With PBEsol, we obtain for the (110) surface plane of Mo2CoNi in Pmmm (8.6 Å film) a DOS near EF (about ±0.2 eV) of 1.038 states/eV per atom.
With PBEsol, we obtain for the (110) surface plane of zinc blende aluminium nitride (15.5 Å film) a calculated electronic band gap of 2.75 eV. As measured, bulk AlN (zinc blende, F-43m) has a band gap of 5.34 eV (indirect).
Calculations on the (100) surface plane of ordered Mg0.6Zn0.4O in C2/m (17.3 Å film) with HSE06+D4 yield a calculated electronic band gap of 0.84 eV.
Calculations on W substituting for Mn (site 1 of 3) in Mn5O8 in C2/m (1 in 10) with PBE yield a lattice parameter a of 9.888 angstrom, a b lattice parameter of 5.747 angstrom, a c-axis length of 5.348 angstrom, a ⟨dNN⟩ (dopant site, 5-fold coordination) of 1.896 angstrom and a relative change in mean atomic volume of 11.40 %.